Computed values

hexagonal TiTa3O6 (#182); r²SCAN+U; average volume per atom: 12 Å3/atom
hexagonal MoIrAl3 (#189); r2SCAN; formation energy: -0.5 eV atom⁻¹